With r2SCAN, we obtain for tetragonal SnRh5LaP2 [#123] a Fermi-level density of states of 0.40 per eV per atom.
With r2SCAN, we obtain for tetragonal CuMgSrGe2 [#119] a Fermi-level density of states of 0.23 per eV per atom.
With r2SCAN, we obtain for orthorhombic Al4PtCa [#51] a Fermi-level density of states of 0.21 per eV per atom.
Calculations on monoclinic Cr2MnTl2Te6 [#12] with r2SCAN+rVV10 yield a Fermi-level density of states of 0.36 per eV per atom.
Calculations on tetragonal BiAl2Au2 [#139] with r2SCAN yield a Fermi-level density of states of 0.32 per eV per atom.
Calculations on La2AgAu3Si4 [P-4m2] with r2SCAN yield a Fermi-level density of states of 0.28 per eV per atom.
Calculations on MgMnAu6 [C2/m] with r2SCAN yield a Fermi-level density of states of 0.30 per eV per atom.
Calculations on monoclinic Zn2Sr3Sb4 [#12] with r2SCAN+rVV10 yield a Fermi-level density of states of 0.10 per eV per atom.
With r2SCAN+rVV10, we obtain for tetragonal Sn2SbTe [#141] a Fermi-level density of states of 0.37 per eV per atom.
With r2SCAN, we obtain for tetragonal SnInIr2Sr [#129] a Fermi-level density of states of 0.39 per eV per atom.
Calculations on cubic CoMoTaTi [#216] with r2SCAN yield a Fermi-level density of states of 0.36 per eV per atom.
With r2SCAN, we obtain for Sc6Ge2Te3S [C2/m] a Fermi-level density of states of 0.38 per eV per atom.
With r2SCAN, we obtain for orthorhombic AlMgGe [#62] a Fermi-level density of states of 0.24 per eV per atom.
With r2SCAN, we obtain for Ca6ZnIn3 [P21/m] a Fermi-level density of states of 0.33 per eV per atom.
With r2SCAN+rVV10, we obtain for monoclinic La4AsSeS2 [#10] a Fermi-level density of states of 0.45 per eV per atom.
With r2SCAN, we obtain for monoclinic AlGa2Cu8 [#12] a Fermi-level density of states of 0.27 per eV per atom.
Calculations on rhombohedral Fe7La3B2 [#166] with r2SCAN yield a Fermi-level density of states of 0.59 per eV per atom.
With r2SCAN, we obtain for tetragonal PtRhFe6 [#123] a Fermi-level density of states of 0.47 per eV per atom.
With r2SCAN, we obtain for Pt6CuSn [P4/mmm] a Fermi-level density of states of 0.98 per eV per atom.
Calculations on Fe2HfIn [Pmma] with r2SCAN yield a Fermi-level density of states of 0.53 per eV per atom.
With r2SCAN, we obtain for trigonal Nb3TaC2As2 [#156] a Fermi-level density of states of 0.33 per eV per atom.
Calculations on cubic SnZnCa2 [#225] with r2SCAN yield a Fermi-level density of states of 0.18 per eV per atom.
Calculations on monoclinic FeNiY2O6 [#14] with r2SCAN+U yield a Fermi-level density of states of 0.12 per eV per atom.
With r2SCAN+rVV10, we obtain for monoclinic Ce3Rb2S6 [#12] a Fermi-level density of states of 1.26 per eV per atom.